When MgLa$_3$N (space group Pmmm) is calculated with optB86b-vdW, the volume is 27.3 Å³ per atom.